First-principles data

[r²SCAN+rVV10] near-interface As dangling-bond trap with Al, Ga and In back bonds (one of each) for Al2O3 on As-terminated In0.5Ga0.5As(001), 1.1 Å into the In0.5Ga0.5As from interface 1, the upper As-terminated (001) face of In0.5Ga0.5As against Al2O3, total charge 0, reaction: As-H + H′2 → As-H′ + HH′ (remark: one path at one site in one model; an end point may not be fully relaxed; more than one step, with one saddle converged; not checked against measurements): energy of the transition state relative to the neutral passivated site alone and H2 in the gas = 1.14 eV